Computed values

Calculations on GaAlN2 in P4/mmm (-2.4% biaxial strain parallel to (001)) with PBE+D3 yield a mean atomic volume of 8.7 Å3/atom.